{"compound": "monoclinic AlGa2Nb3N8", "space_group": "Pm, No. 6", "method": "PBE0", "remark": "doubtful: it includes the strain energy of another functional's geometry", "mixing energy relative to Ga3Nb3N8 and Al3Nb3N8 in the Pm structure [meV/atom]": -0.507}